First-principles data

chalcopyrite copper gallium diselenide in I-42d / DFT (r2SCAN) / G_H 32.39 GPa / E_VRH 84.16 GPa / elastic constant C11 96.88 GPa / elastic constant C12 55.59 GPa / elastic constant C13 56.49 GPa / elastic constant C33 97.77 GPa
rhombohedral Sn7S3Se4 in R3m / PET-OMAD-S (machine-learned potential) / G_H 22.95 GPa / E_VRH 60.40 GPa / elastic constant C11 84.15 GPa / elastic constant C12 30.18 GPa / elastic constant C13 48.11 GPa / elastic constant C33 70.43 GPa
Ca2PdO4 in Cmmm / SevenNet-l3i5 (machine-learned potential) / G_H 48.53 GPa / E_VRH 124.3 GPa / Poisson's ratio (Hill) 0.281 / polycrystalline P-wave velocity 6.302 km/s / transverse elastic wave velocity in the polycrystal 3.480 km/s / θ_D from the mean sound velocity 469.9 K
CaAlSiN3 in P21 / PET-MAD-S 1.6 (machine-learned potential) / G_H 102.1 GPa / E_VRH 255.6 GPa / Poisson's ratio (Hill) 0.252 / polycrystalline P-wave velocity 9.746 km/s / transverse elastic wave velocity in the polycrystal 5.612 km/s / θ_D from the mean sound velocity 817.0 K